At the r2SCAN level, trigonal Ga3Pt2 (space group P-3m1) shows a bulk modulus K of 152 GPa.
According to r2SCAN, tetragonal RhRuSi2Sr (space group I-4m2) has a bulk modulus K of 89 GPa.
According to r2SCAN, monoclinic CdCl2HgP (space group C2/m) has a bulk modulus K of 47 GPa.
According to r2SCAN, orthorhombic B3TiV (space group Cmcm) has a bulk modulus K of 272 GPa.
At the r2SCAN level, orthorhombic Be2NiRe2Si (space group Cmcm) (no spin) shows a bulk modulus K of 286 GPa.
At the r2SCAN level, alpha-NaFeO2-type CeKS2 shows a bulk modulus K of 41 GPa.
According to r2SCAN, hexagonal Br2LiSc (space group P6_3/mmc) has a bulk modulus K of 43 GPa.
At the r2SCAN+rVV10 level, rhombohedral Au3PbRb3Te (space group R3m) shows a bulk modulus K of 21 GPa.
At the r2SCAN level, antiperovskite Rb3AuO (space group Pm-3m) shows a bulk modulus K of 19 GPa.
At the PBE level, Er2Ir3Si5 (space group Ibam) shows a bulk modulus K of 168 GPa.
At the r2SCAN level, hexagonal GaScZn (space group P6_3mc) shows a bulk modulus K of 91 GPa.
According to r2SCAN, rhombohedral B2KO6Sb (space group R-3c) has a bulk modulus K of 65 GPa.